Relaxed structures from a DFT study of an O vacancy near the interface of Al2O3 on As-terminated In0.5Ga0.5As(001)

They can include metastable forms and reference structures, such as a clean host or a free molecule. Learned potentials proposed many of the starting structures, and made any amorphous part.

A periodic cell (Al58As56Ga24H4In24O80, charge +2), relaxed in r2SCAN:
246
Lattice="11.849 0 0 0 11.7451 0 -0.5169 -0.4714 31.2563" pbc="T T T"
As 4.558 10.548 0.137
As 0.996 0.791 0.155
As 4.173 4.736 0.192
As 8.018 2.197 0.297
As 8.205 7.768 0.266
As 10.731 4.925 0.369
H 5.239 5.809 0.355
As 0.74 6.599 0.458
As 9.657 9.758 0.622
In 0.039 2.841 1.522
Ga 2.799 11.72 1.532
In 5.982 8.8 1.554
Ga 8.616 0.078 1.775
In 5.802 3.049 1.753
Ga 2.657 5.76 1.865
Ga 9.1 6.002 1.871
In 11.737 8.682 1.885
As 4.214 7.353 3.015
As 4.194 1.428 3.056
As 10.192 1.471 3.082
As 7.487 4.519 3.121
As 1.589 10.207 3.122
As 7.364 10.259 3.244
As 1.477 4.189 3.288
As 10.223 7.353 3.524
In 11.757 -0.064 4.576
Ga 8.784 2.904 4.586
In 5.787 5.893 4.607
Ga 2.897 8.75 4.634
In 5.737 -0.01 4.667
Ga 2.921 2.834 4.704
In -0.051 5.713 4.8
Ga 8.757 8.835 4.799
As 1.504 1.362 6.11
As 7.41 1.441 6.069
As 4.267 4.348 6.107
As 1.553 7.277 6.127
As 4.2 10.214 6.136
As 10.1 4.291 6.165
As 7.356 7.318 6.152
As 10.187 10.276 6.156
Ga 2.825 -0.101 7.627
Ga 8.769 -0.026 7.58
In -0.111 2.816 7.608
In 5.828 2.865 7.617
Ga 2.869 5.784 7.592
Ga 8.725 5.805 7.602
In -0.099 8.72 7.612
In 5.78 8.761 7.666
As 1.477 4.327 9.041
As 4.214 1.371 9.067
As 10.122 1.378 9.076
As 7.386 4.346 9.098
As 4.193 7.23 9.078
As 10.108 7.256 9.059
As 1.476 10.181 9.103
As 7.416 10.245 9.063
Ga 2.826 2.843 10.516
Ga 8.764 2.855 10.53
In 11.671 5.737 10.536
Ga 8.745 8.745 10.547
In -0.153 -0.108 10.564
In 5.809 -0.087 10.589
In 5.745 5.766 10.593
Ga 2.817 8.659 10.555
As 1.428 1.419 11.982
As 7.406 1.435 12.029
As 10.118 4.242 12.048
As 1.403 7.196 12.004
As 7.357 7.257 12.001
As 4.232 10.09 11.985
As 4.161 4.257 12.056
As 10.115 10.183 12.05
Ga 2.816 -0.137 13.297
Ga 8.686 5.729 13.414
Ga 8.783 -0.014 13.493
Ga 2.698 5.676 13.482
In -0.168 8.655 13.522
In -0.143 2.801 13.607
In 5.809 2.845 13.572
In 5.785 8.65 13.594
As 4.146 1.247 14.806
As 1.455 10.257 14.814
As 4.041 7.108 14.926
As 9.991 7.142 14.9
As 7.436 10.269 14.906
As 7.336 4.422 15.065
As 10.149 1.341 15.152
As 1.407 4.252 15.154
Ga 2.868 8.843 16.256
Ga 8.801 8.781 16.344
In 5.611 -0.24 16.371
Ga 2.782 2.514 16.426
Ga 8.697 2.911 16.472
In 11.531 5.765 16.513
In -0.073 -0.249 16.619
In 5.536 5.716 16.594
As 0.778 7.958 17.504
As 6.585 7.97 17.551
H 8.411 0.291 17.726
As 2.124 0.573 17.827
As 7.303 1.326 17.754
As 4.553 3.492 17.792
As 4.645 9.578 17.878
As 10.669 9.45 17.958
As 9.96 4.474 18.265
H 1.137 7.683 18.954
Al 2.955 3.9 19.438
O 1.348 4.582 19.774
O 9.504 11.431 19.765
Al -0.224 3.657 19.887
O 6.806 5.877 19.878
O -0.06 1.86 20.01
Al 8.573 5.668 19.971
Al 6.839 7.806 19.955
Al 1.521 0.955 20.131
Al 7.397 1.673 20.175
O 6.831 9.562 20.313
O 4.438 0.268 20.376
O 8.709 7.44 20.438
Al 10.316 0.978 20.506
O 9.057 2.266 20.535
O 3.749 5.117 20.587
Al 8.243 10.607 20.564
O 2.685 2.452 20.729
O 6.039 2.73 20.712
Al 4.447 1.896 20.756
Al 5.559 10.788 20.792
Al 5.399 5.704 20.917
O 7.063 0.129 21.023
Al 2.063 5.782 21.048
O 5.354 7.469 21.17
O 1.144 -0.21 21.375
O 2.555 7.469 21.505
O 11.093 3.754 21.636
O 8.689 4.887 21.597
O 0.303 6.314 21.57
Al 9.812 8.195 21.665
O -0.336 8.845 21.899
O 9.08 9.811 21.912
Al 9.247 3.241 22.025
Al 4.058 8.31 22.073
O 4.671 10.009 22.209
O 10.431 0.682 22.29
O 6.18 5.051 22.429
Al 0.969 7.739 22.423
O 4.38 2.551 22.531
Al 6.11 3.258 22.463
O 1.921 4.696 22.509
Al 0.626 10.325 22.466
Al 2.653 3.107 22.631
Al 0.115 4.934 22.635
O 7.703 2.476 22.683
Al 7.907 5.854 22.895
O 9.342 7.082 22.995
Al 9.663 10.83 23.226
Al 11.349 1.82 23.317
O 1.194 2.376 23.315
O 1.842 9.27 23.251
O 9.978 2.891 23.69
O 4.021 7.795 23.831
O 11.332 10.715 23.848
Al 4.819 10.873 23.85
O 3.399 0.43 24.017
O 5.838 0.613 23.951
O 8.39 -0.038 24.056
Al 7.406 1.431 24.081
O 1.107 7.004 24.084
O 7.107 7.049 24.084
O 11.347 5.027 24.317
Al 4.548 1.851 24.45
O 6.037 3.031 24.362
O 8.241 4.8 24.38
O 6.096 9.749 24.509
O 3.197 3.25 24.635
Al 8.808 7.671 24.593
Al 2.383 8.15 24.587
O 9.013 9.397 24.585
Al 5.449 7.172 24.674
Al 9.86 4.202 24.877
O -0.093 1.435 25.049
Al 7.647 10.378 25.015
Al 6.62 4.534 25.071
O 5.106 5.45 25.14
Al 1.476 2.454 25.171
Al -0.262 -0.263 25.4
Al 0.791 5.732 25.413
Al 2.739 -0.187 25.535
O 4.059 10.455 25.643
Al 3.63 4.609 25.765
O 7.847 1.634 25.869
O 2.541 5.944 25.913
O 1.227 10.749 25.903
O 9.519 6.928 25.97
O 0.993 3.866 26.16
O 2.387 1.359 26.279
O 5.508 7.869 26.256
O 2.174 8.442 26.286
Al 5.427 9.639 26.336
O 4.881 1.745 26.367
O 10.23 0.005 26.509
O 9.845 3.414 26.45
Al 9.473 1.64 26.633
O 6.719 4.043 26.736
O 7.058 10.365 26.709
Al 6.489 2.266 26.819
O 0.314 6.631 26.906
Al 10.612 7.487 27.184
O 11.117 9.202 27.273
Al 1.081 9.566 27.309
O 3.528 3.849 27.43
Al 2.156 6.971 27.47
Al 3.485 2.017 27.604
Al 1.143 3.735 27.946
Al 5.308 7.482 27.953
Al 10.555 10.772 28.008
O 4.824 9.195 28.212
Al 9.728 3.699 28.29
Al 6.828 4.808 28.315
O 3.864 6.547 28.258
O 0.413 11.108 28.345
O 9.391 1.939 28.405
O 6.679 6.537 28.427
Al 7.616 10.101 28.396
O 6.889 2.111 28.503
O 8.296 8.539 28.462
O 1.818 2.175 28.553
O -0.462 4.133 28.629
O 1.866 8.522 28.625
O 8.514 4.885 28.741
O 1.722 5.335 28.674
O 3.053 11.215 28.74
O 10.323 6.789 28.808
O 9.019 11.16 28.785
Al 3.661 4.905 28.973
Al 8.446 6.899 29.09
Al 1.508 0.488 29.226
O 4.432 1.554 29.156
O 5.45 4.223 29.223
Al 3.265 9.439 29.187
O 6.53 11.3 29.165
Al 8.034 0.906 29.287
Al -0.116 5.753 29.35
Al 4.798 -0.168 29.559
Al 5.738 2.566 29.839
H 9.601 9.449 30.455

A periodic cell (Al58As56Ga24H4In24O80, charge +2), relaxed in r2SCAN:
246
Lattice="11.849 0 0 0 11.7451 0 -0.5169 -0.4714 31.2563" pbc="T T T"
As 0.939 0.749 0.134
As 4.456 10.575 0.144
As 7.49 1.766 0.225
As 4.189 4.692 0.16
As 0.714 6.52 0.25
As 8.191 7.802 0.225
As 10.684 4.886 0.299
H 5.237 5.783 0.319
As 9.682 9.734 0.643
Ga 2.748 0.035 1.544
In -0.012 2.813 1.46
In 5.905 8.779 1.5
In 5.765 3.133 1.823
Ga 2.579 5.723 1.75
Ga 9.121 6.002 1.83
In -0.027 8.582 1.772
Ga 8.658 11.641 1.957
As 4.145 7.316 2.957
As 4.161 1.461 3.07
As 10.131 1.492 3.074
As 7.502 4.559 3.126
As 1.554 10.198 3.086
As 1.427 4.171 3.237
As 7.257 10.169 3.289
As 10.237 7.376 3.467
In 11.719 11.668 4.543
Ga 8.741 2.917 4.604
In 5.746 5.909 4.577
Ga 2.861 8.742 4.599
In 5.683 0.004 4.675
Ga 2.869 2.851 4.691
In 11.769 5.707 4.757
Ga 8.742 8.794 4.795
As 1.46 1.362 6.087
As 7.371 1.444 6.068
As 4.231 4.361 6.087
As 1.519 7.271 6.101
As 7.325 7.302 6.146
As 4.156 10.206 6.123
As 10.15 10.275 6.136
As 10.082 4.302 6.159
Ga 2.786 -0.096 7.61
Ga 8.744 -0.021 7.572
In 11.715 2.823 7.601
In 5.788 2.88 7.606
Ga 2.842 5.797 7.578
Ga 8.699 5.804 7.601
In -0.125 8.723 7.59
In 5.758 8.772 7.651
As 1.455 4.339 9.033
As 10.081 7.269 9.049
As 4.177 1.382 9.054
As 10.095 1.388 9.068
As 7.355 4.35 9.092
As 4.169 7.243 9.065
As 1.444 10.187 9.09
As 7.39 10.257 9.056
Ga 2.803 2.862 10.515
Ga 8.739 2.866 10.524
In 11.65 5.754 10.526
Ga 2.795 8.675 10.544
Ga 8.727 8.762 10.542
In -0.174 -0.093 10.555
In 5.783 -0.067 10.576
In 5.722 5.785 10.586
As 1.409 1.432 11.977
As 7.381 1.451 12.023
As 10.096 4.261 12.037
As 1.381 7.218 11.996
As 7.334 7.279 11.994
As 4.21 10.109 11.975
As 10.1 10.2 12.049
As 4.138 4.286 12.059
Ga 2.803 -0.12 13.297
Ga 8.67 5.756 13.405
Ga 8.767 0.01 13.485
Ga 2.676 5.714 13.488
In -0.176 8.68 13.528
In -0.158 2.825 13.594
In 5.792 2.871 13.569
In 5.767 8.68 13.588
As 4.128 1.273 14.804
As 1.446 10.286 14.83
As 4.018 7.161 14.939
As 9.979 7.163 14.897
As 7.427 10.29 14.901
As 10.135 1.369 15.14
As 1.391 4.276 15.145
As 7.319 4.458 15.054
Ga 8.796 8.805 16.343
Ga 2.841 8.878 16.305
In 5.629 -0.185 16.359
Ga 2.765 2.543 16.428
Ga 8.699 2.957 16.453
In 11.521 5.786 16.511
In -0.093 -0.212 16.624
In 5.506 5.741 16.583
As 0.759 7.981 17.522
As 6.588 7.978 17.541
H 8.401 0.359 17.737
As 7.295 1.399 17.734
As 2.099 0.606 17.833
As 4.529 3.533 17.786
As 4.696 9.631 17.905
As 10.655 9.483 17.962
As 9.97 4.482 18.264
H 1.101 7.695 18.973
Al 2.942 3.909 19.458
O 9.508 -0.293 19.749
O 1.339 4.604 19.791
Al -0.224 3.671 19.904
O 6.817 5.858 19.86
Al 6.864 7.785 19.937
O -0.069 1.875 20.036
Al 8.584 5.665 19.977
Al 1.512 0.966 20.154
Al 7.372 1.713 20.156
O 6.875 9.537 20.252
O 4.36 0.276 20.386
O 8.72 7.434 20.426
Al 10.303 0.991 20.518
O 9.044 2.285 20.527
Al 8.241 10.623 20.538
Al 5.51 10.741 20.52
O 3.74 5.112 20.616
O 2.658 2.464 20.734
O 5.995 2.74 20.725
Al 4.412 1.894 20.795
O 7.001 0.124 20.876
Al 5.406 5.689 20.904
Al 2.049 5.777 21.083
O 5.366 7.453 21.138
O 1.145 -0.205 21.398
O 2.55 7.459 21.534
O 11.078 3.797 21.64
O 8.689 4.92 21.614
O 0.292 6.33 21.602
Al 9.799 8.211 21.661
O -0.351 8.857 21.917
O 9.074 9.828 21.889
Al 9.257 3.273 22.01
Al 4.078 8.287 22.05
O 4.724 9.979 22.056
O 10.404 0.681 22.296
O 6.176 5.071 22.434
O 4.329 2.549 22.547
Al 6.081 3.272 22.477
O 1.88 4.686 22.54
Al 0.951 7.752 22.453
Al 0.608 10.339 22.496
O 7.707 2.545 22.655
Al 2.614 3.108 22.684
Al 0.085 4.961 22.676
Al 7.893 5.882 22.914
O 9.318 7.108 23
O 1.828 9.267 23.261
Al 9.624 10.8 23.261
Al 11.317 1.768 23.367
O 1.177 2.305 23.358
Al 4.919 10.992 23.532
O 5.85 0.745 23.699
O 9.972 2.893 23.683
O 4.036 7.82 23.826
O 11.315 10.739 23.872
O 8.299 -0.046 23.979
Al 7.431 1.475 24.021
O 3.511 0.223 24.125
O 1.059 7.022 24.139
O 7.093 7.091 24.132
O 6.023 3.078 24.352
O 8.246 4.849 24.415
O 11.326 5.038 24.365
Al 4.557 1.841 24.456
O 8.91 9.433 24.523
O 3.179 3.224 24.623
Al 8.826 7.706 24.608
Al 2.379 8.135 24.577
O 5.882 9.996 24.635
Al 5.429 7.198 24.737
Al 9.849 4.183 24.884
Al 7.572 10.424 25.029
O -0.172 1.437 25.123
Al 6.617 4.556 25.089
Al 1.433 2.433 25.213
O 5.103 5.475 25.187
Al -0.267 -0.285 25.47
Al 0.726 5.759 25.516
Al 2.785 -0.238 25.676
O 7.87 1.654 25.8
Al 3.625 4.573 25.767
O 2.507 5.894 25.907
O 1.23 10.706 25.926
O 9.682 7.132 25.973
O 0.979 3.842 26.194
O 10.016 -0.127 26.329
O 2.388 1.363 26.264
O 4.931 1.731 26.3
O 5.483 7.972 26.284
O 2.29 8.403 26.285
O 9.851 3.406 26.45
Al 5.376 9.755 26.519
O 4.007 10.733 26.521
Al 9.521 1.612 26.574
O 6.756 4.028 26.742
O 7.123 10.283 26.744
Al 6.524 2.249 26.778
O 0.325 6.617 27.13
O 3.629 3.754 27.382
Al 10.446 7.791 27.394
Al 1.36 9.553 27.387
Al 2.279 6.913 27.472
Al 3.546 1.909 27.586
O 11.344 9.384 27.552
Al 1.169 3.638 27.966
Al 5.326 7.462 27.966
Al 10.593 10.986 27.954
O -0.054 0.418 28.074
O 3.976 6.396 28.158
Al 9.758 3.672 28.291
Al 6.846 4.818 28.305
O 8.659 8.452 28.262
O 9.327 1.927 28.361
O 6.755 6.565 28.404
O 4.869 9.095 28.412
Al 7.815 9.981 28.353
O 6.846 1.97 28.461
O 1.971 2.188 28.613
O -0.428 4.128 28.597
O 1.839 5.213 28.634
O 2.168 10.781 28.57
O 8.532 4.865 28.735
O 2.014 8.274 28.663
O 9.101 11.13 28.81
Al 3.692 4.802 28.91
O 10.339 6.766 28.859
Al 0.033 5.853 28.97
Al 1.296 0.566 29.134
O 4.442 1.274 29.132
Al 8.52 6.826 29.093
Al 8.064 0.836 29.229
O 5.49 4.156 29.198
Al 3.251 9.457 29.198
O 6.739 11.075 29.229
Al 5.656 2.472 29.731
Al 5.333 -0.111 30.116
H 9.502 9.615 30.481

A periodic cell (Al58As56Ga24H4In24O80), relaxed in r2SCAN:
246
Lattice="11.849 0 0 0 11.7451 0 -0.5169 -0.4714 31.2563" pbc="T T T"
As 1.01 0.681 0.104
As 3.93 4.84 0.073
As 4.516 10.551 0.067
As 8.215 7.645 0.244
As 7.796 1.339 0.406
As 10.605 4.757 0.357
H 5.137 5.709 0.372
As 0.597 6.427 0.438
As 9.737 9.539 0.648
In 6.03 3.064 1.382
Ga 2.846 0.026 1.525
In -0.018 2.693 1.492
In 5.965 8.734 1.478
Ga 2.557 5.738 1.811
Ga 9.089 5.903 1.9
In -0.019 8.564 1.85
Ga 8.761 11.46 1.875
As 4.326 1.519 2.92
As 4.183 7.297 2.979
As 10.192 1.339 3.124
As 7.489 4.413 3.097
As 1.633 10.168 3.084
As 1.445 4.1 3.24
As 7.333 10.075 3.298
As 10.25 7.293 3.507
In 5.784 5.818 4.534
In 5.732 -0.018 4.557
Ga 2.968 2.784 4.606
Ga 8.793 2.823 4.573
Ga 2.924 8.717 4.611
In -0.043 11.614 4.576
In -0.051 5.63 4.771
Ga 8.749 8.707 4.817
As 1.562 1.316 6.079
As 7.403 1.369 6.05
As 4.263 4.303 6.073
As 1.557 7.223 6.093
As 4.231 10.201 6.101
As 10.189 10.206 6.134
As 10.103 4.229 6.167
As 7.348 7.199 6.156
Ga 8.78 -0.082 7.552
In -0.077 2.76 7.563
In 5.83 2.82 7.575
Ga 2.876 5.745 7.559
Ga 8.734 5.734 7.605
In -0.091 8.665 7.582
In 5.794 8.72 7.613
Ga 2.855 11.608 7.604
As 10.136 1.339 9.05
As 1.486 4.286 9.024
As 7.421 10.197 9.047
As 4.225 1.342 9.064
As 7.382 4.287 9.096
As 4.199 7.205 9.053
As 10.112 7.216 9.055
As 1.485 10.141 9.078
In -0.142 -0.143 10.536
Ga 2.835 2.817 10.503
Ga 8.774 2.811 10.513
In -0.167 5.7 10.516
Ga 2.823 8.63 10.533
Ga 8.754 8.713 10.532
In 5.823 -0.119 10.566
In 5.747 5.739 10.566
As 1.425 1.396 11.971
As 7.412 1.405 12.025
As 10.118 4.216 12.037
As 1.407 7.171 11.994
As 7.354 7.233 11.99
As 4.232 10.073 11.974
As 10.118 10.165 12.041
As 4.162 4.242 12.05
Ga 2.819 -0.149 13.288
Ga 8.687 5.71 13.401
Ga 8.791 -0.029 13.489
Ga 2.7 5.66 13.477
In -0.163 8.64 13.505
In -0.145 2.782 13.598
In 5.813 2.83 13.559
In 5.787 8.639 13.578
As 4.141 1.246 14.804
As 1.447 10.253 14.805
As 4.04 7.104 14.918
As 9.987 7.136 14.887
As 7.434 10.263 14.902
As 7.328 4.419 15.061
As 10.142 1.339 15.162
As 1.399 4.241 15.151
Ga 2.869 8.845 16.24
Ga 8.797 8.775 16.339
In 5.614 -0.234 16.368
Ga 2.778 2.512 16.434
Ga 8.687 2.921 16.481
In 11.521 5.764 16.508
In -0.072 -0.247 16.622
In 5.531 5.722 16.596
As 0.773 7.96 17.495
As 6.58 7.982 17.556
H 8.386 0.321 17.755
As 2.11 0.58 17.846
As 7.277 1.355 17.771
As 4.531 3.519 17.799
As 4.632 9.585 17.863
As 10.664 9.45 17.952
As 9.939 4.513 18.279
H 1.129 7.68 18.944
Al 2.95 3.936 19.465
O 9.504 -0.25 19.75
O 1.343 4.629 19.778
Al -0.234 3.715 19.899
O 6.801 5.928 19.892
O -0.072 1.918 20.014
Al 8.564 5.721 20.006
Al 6.835 7.862 19.969
Al 1.504 1.007 20.151
Al 7.374 1.732 20.199
O 6.829 9.625 20.31
O 4.457 0.318 20.384
Al 10.303 1.04 20.515
O 9.035 2.323 20.546
O 8.704 7.496 20.455
O 3.744 5.165 20.597
Al 8.251 10.669 20.564
O 2.67 2.485 20.728
O 6.018 2.782 20.737
Al 4.428 1.937 20.805
Al 5.573 10.849 20.84
Al 5.392 5.763 20.933
O 7.072 0.184 21.044
Al 2.055 5.825 21.062
O 5.346 7.533 21.161
O 1.141 -0.157 21.396
O 2.556 7.515 21.498
O 11.063 3.839 21.624
O 8.672 4.942 21.631
O 0.301 6.376 21.562
Al 9.81 8.259 21.686
O -0.339 8.915 21.924
O 9.093 9.881 21.901
Al 9.237 3.288 22.042
Al 4.052 8.368 22.081
O 4.658 10.069 22.225
O 10.415 0.743 22.288
O 6.164 5.119 22.442
Al 0.971 7.805 22.414
O 4.352 2.618 22.543
Al 6.084 3.326 22.493
O 1.89 4.73 22.514
Al 0.629 10.395 22.516
Al 0.084 5.002 22.638
O 7.686 2.553 22.712
Al 2.63 3.151 22.711
Al 7.903 5.905 22.941
O 9.355 7.134 23.009
O 1.863 9.315 23.244
Al 9.65 10.889 23.254
Al 11.327 1.811 23.387
O 1.159 2.405 23.362
O 9.978 2.93 23.694
O 4.036 7.813 23.818
O 11.337 10.832 23.874
Al 4.799 10.941 23.886
O 8.347 0.055 24.015
O 5.798 0.689 23.961
O 3.368 0.502 24.058
Al 7.356 1.511 24.124
O 1.089 7.066 24.063
O 7.124 7.13 24.075
O 11.305 5.099 24.315
O 6.012 3.091 24.371
O 8.232 4.859 24.442
Al 4.53 1.907 24.522
O 9.015 9.497 24.507
O 6.099 9.835 24.494
O 3.179 3.304 24.648
Al 8.821 7.772 24.594
Al 2.399 8.168 24.577
Al 5.467 7.206 24.677
Al 9.857 4.22 24.895
Al 7.651 10.464 24.998
O -0.136 1.489 25.132
Al 1.442 2.494 25.223
Al 6.624 4.535 25.159
O 5.129 5.49 25.184
Al 0.756 5.807 25.405
Al -0.297 -0.212 25.504
Al 2.726 -0.13 25.591
O 4.084 10.546 25.658
Al 3.618 4.665 25.787
O 7.763 1.67 25.933
O 2.516 5.995 25.851
O 1.218 10.779 25.88
O 9.558 7.17 26.01
O 0.945 3.934 26.15
O 5.553 7.934 26.231
O 9.978 -0.055 26.337
O 2.381 1.424 26.321
O 2.283 8.505 26.267
O 4.879 1.815 26.428
Al 5.438 9.702 26.361
O 9.821 3.427 26.456
Al 9.426 1.647 26.632
O 7.108 10.358 26.681
O 6.716 4.04 26.813
O 0.314 6.773 26.85
Al 6.47 2.272 27.007
Al 10.663 7.689 27.243
Al 1.319 9.656 27.338
O 3.461 3.897 27.426
Al 2.159 7.025 27.441
O 11.3 9.403 27.454
Al 3.477 2.05 27.679
Al 1.137 3.792 27.93
Al 5.292 7.53 27.916
Al 10.51 10.96 27.954
O -0.05 0.302 28.064
O 3.866 6.568 28.13
O 4.793 9.237 28.157
Al 9.707 3.727 28.306
Al 7.698 10.107 28.348
O 9.275 1.986 28.394
Al 6.787 4.858 28.374
O 6.673 6.601 28.416
O 8.398 8.554 28.427
O 2.321 10.925 28.368
O 1.85 2.293 28.607
O 11.37 4.176 28.617
O 1.667 5.433 28.598
O 1.917 8.426 28.632
O 6.803 2.206 28.739
O 8.506 4.955 28.715
O 10.367 6.848 28.799
O 9.035 11.19 28.815
Al 3.587 5.018 28.959
Al 8.477 6.908 29.05
O 6.604 11.287 29.047
Al 1.297 0.616 29.095
Al 3.246 9.547 29.112
O 4.375 1.413 29.204
O 5.33 4.334 29.179
Al 8.03 0.918 29.339
Al -0.086 5.811 29.298
Al 5.444 2.719 29.947
Al 5.355 0.032 30.177
H 9.52 9.444 30.483

A periodic cell (Al58As56Ga24H4In24O80, charge +2), relaxed in HSE06:
246
Lattice="11.849 0 0 0 11.7451 0 -0.5169 -0.4714 31.2563" pbc="T T T"
As 0.975 0.723 0.091
As 4.476 10.546 0.094
As 7.475 1.791 0.23
As 4.193 4.714 0.162
As 8.196 7.771 0.24
As 10.682 4.868 0.301
H 5.235 5.81 0.334
As 0.688 6.511 0.309
As 9.662 9.708 0.641
In 0.011 2.786 1.429
Ga 2.765 0.011 1.525
In 5.924 8.756 1.486
In 5.756 3.136 1.826
Ga 2.589 5.715 1.772
Ga 9.111 5.984 1.838
In 11.791 8.593 1.794
Ga 8.677 11.607 1.985
As 4.157 7.316 2.956
As 4.168 1.444 3.057
As 10.148 1.484 3.06
As 7.492 4.546 3.136
As 1.554 10.191 3.077
As 1.417 4.15 3.228
As 7.242 10.152 3.29
As 10.232 7.354 3.475
In 11.722 11.657 4.544
Ga 8.743 2.902 4.602
In 5.743 5.899 4.586
Ga 2.859 8.733 4.599
In 5.68 -0.006 4.677
Ga 2.864 2.829 4.686
In 11.769 5.691 4.757
Ga 8.732 8.775 4.801
As 1.452 1.348 6.088
As 7.369 1.428 6.064
As 4.229 4.343 6.08
As 1.514 7.258 6.096
As 4.156 10.195 6.122
As 10.151 10.261 6.128
As 10.085 4.287 6.156
As 7.315 7.287 6.154
Ga 2.781 -0.112 7.615
Ga 8.74 -0.04 7.573
In 11.709 2.808 7.603
In 5.785 2.864 7.604
Ga 2.837 5.781 7.579
Ga 8.696 5.786 7.605
In 11.72 8.708 7.588
In 5.749 8.759 7.655
As 1.444 4.324 9.03
As 10.082 7.254 9.047
As 4.179 1.365 9.051
As 10.094 1.372 9.066
As 7.345 4.332 9.092
As 4.166 7.228 9.065
As 1.432 10.171 9.09
As 7.38 10.24 9.055
Ga 2.797 2.843 10.512
Ga 8.731 2.847 10.528
In 11.645 5.739 10.529
Ga 2.787 8.658 10.55
Ga 8.718 8.742 10.544
In 5.778 -0.084 10.579
In 11.666 -0.11 10.559
In 5.714 5.767 10.587
As 1.393 1.42 11.975
As 7.37 1.432 12.026
As 10.093 4.244 12.036
As 1.372 7.198 12
As 7.322 7.259 11.995
As 4.208 10.095 11.976
As 10.088 10.184 12.046
As 4.138 4.259 12.051
Ga 2.794 -0.128 13.295
Ga 8.658 5.731 13.41
Ga 8.755 -0.011 13.496
Ga 2.675 5.681 13.483
In -0.193 8.662 13.52
In -0.172 2.807 13.602
In 5.783 2.85 13.573
In 5.758 8.66 13.589
As 4.122 1.26 14.811
As 1.428 10.264 14.808
As 4.023 7.121 14.923
As 9.967 7.149 14.892
As 7.398 10.277 14.908
As 1.372 4.262 15.148
As 7.306 4.429 15.065
As 10.127 1.35 15.151
Ga 8.773 8.788 16.336
Ga 2.846 8.857 16.255
In 5.585 -0.22 16.379
Ga 2.752 2.534 16.431
Ga 8.678 2.926 16.481
In 11.505 5.781 16.51
In -0.085 -0.232 16.612
In 5.508 5.729 16.595
As 0.74 7.98 17.486
As 6.556 7.983 17.552
H 8.39 0.308 17.729
As 2.115 0.573 17.824
As 7.281 1.342 17.76
As 4.534 3.509 17.789
As 10.646 9.473 17.933
As 4.631 9.587 17.869
As 9.959 4.485 18.27
H 1.091 7.7 18.935
Al 2.961 3.914 19.47
O 9.492 -0.276 19.751
O 1.356 4.599 19.803
Al -0.217 3.676 19.903
O 6.808 5.901 19.893
O -0.062 1.878 20.017
Al 8.573 5.69 19.988
Al 6.84 7.827 19.962
Al 1.509 0.957 20.137
Al 7.39 1.69 20.186
O 6.837 9.583 20.318
O 4.447 0.268 20.386
O 8.717 7.458 20.442
Al 10.309 1.002 20.51
O 9.051 2.291 20.536
O 3.757 5.128 20.617
Al 8.252 10.632 20.565
O 2.687 2.451 20.743
O 6.023 2.737 20.725
Al 4.441 1.888 20.787
Al 5.571 10.803 20.819
Al 5.406 5.727 20.937
O 7.066 0.145 21.029
Al 2.07 5.781 21.095
O 5.357 7.49 21.18
O 1.145 -0.212 21.377
O 2.562 7.466 21.548
O 11.087 3.791 21.634
O 8.693 4.909 21.611
O 0.322 6.318 21.623
Al 9.821 8.216 21.668
O -0.326 8.85 21.933
O 9.112 9.836 21.891
Al 9.259 3.26 22.023
Al 4.064 8.322 22.093
O 4.676 10.02 22.226
O 10.427 0.696 22.284
O 6.192 5.073 22.446
O 4.373 2.556 22.545
Al 6.102 3.28 22.471
O 1.919 4.677 22.537
Al 0.975 7.745 22.47
Al 0.635 10.339 22.488
O 7.703 2.515 22.683
Al 2.641 3.087 22.663
Al 0.12 4.927 22.667
Al 7.931 5.871 22.917
O 9.356 7.1 22.995
Al 9.672 10.833 23.239
O 1.854 9.273 23.266
Al 11.343 1.773 23.362
O 1.179 2.354 23.351
O 9.995 2.89 23.679
O 4.045 7.804 23.847
O 5.827 0.635 23.932
O 11.354 10.78 23.857
Al 4.821 10.887 23.87
O 8.357 -0.025 23.989
O 3.394 0.431 24.034
Al 7.398 1.442 24.053
O 7.146 7.061 24.113
O 1.103 7.033 24.153
O 6.031 3.05 24.364
O 8.27 4.823 24.41
O 11.358 5.035 24.356
Al 4.542 1.852 24.454
O 9.022 9.441 24.527
O 6.107 9.777 24.52
O 3.192 3.243 24.638
Al 8.856 7.717 24.589
Al 2.411 8.164 24.598
Al 5.48 7.188 24.685
Al 9.879 4.177 24.875
Al 7.663 10.414 25.001
O -0.118 1.447 25.114
Al 6.632 4.545 25.069
O 5.12 5.465 25.146
Al 1.471 2.447 25.201
Al -0.266 -0.258 25.469
Al 0.781 5.749 25.48
Al 2.737 -0.19 25.553
O 4.076 10.471 25.65
O 7.849 1.66 25.827
Al 3.646 4.6 25.761
O 2.539 5.92 25.935
O 1.233 10.717 25.889
O 9.665 7.124 25.974
O 1.006 3.865 26.18
O 10.021 -0.089 26.323
O 2.392 1.354 26.3
O 4.895 1.727 26.347
O 5.563 7.887 26.259
O 2.283 8.423 26.306
O 9.862 3.402 26.444
Al 5.445 9.658 26.352
Al 9.482 1.625 26.591
O 6.733 4.046 26.736
O 7.095 10.359 26.7
Al 6.495 2.268 26.78
O 0.336 6.632 27.062
Al 10.65 7.677 27.274
O 3.611 3.81 27.4
Al 1.343 9.593 27.355
Al 2.257 6.951 27.487
O 11.333 9.36 27.48
Al 3.524 1.974 27.606
Al 5.329 7.493 27.945
Al 10.546 10.939 27.928
Al 1.17 3.701 27.952
O -0.025 0.279 28.076
O 3.948 6.48 28.217
O 4.812 9.191 28.19
Al 9.752 3.7 28.276
Al 6.843 4.83 28.302
Al 7.729 10.052 28.338
O 9.327 1.956 28.372
O 6.711 6.564 28.44
O 8.452 8.511 28.364
O 2.322 10.85 28.4
O 6.838 2.038 28.47
O 1.93 2.228 28.598
O -0.436 4.161 28.589
O 8.537 4.906 28.698
O 1.81 5.275 28.651
O 1.964 8.342 28.666
O 10.346 6.828 28.815
O 9.058 11.166 28.777
Al 3.69 4.861 28.927
Al 1.331 0.568 29.084
Al -0.003 5.849 29.086
Al 8.499 6.886 29.053
Al 3.261 9.486 29.131
Al 8.04 0.879 29.223
O 4.415 1.333 29.151
O 5.477 4.198 29.205
O 6.687 11.166 29.201
Al 5.644 2.52 29.741
Al 5.31 -0.047 30.137
H 9.459 9.602 30.478
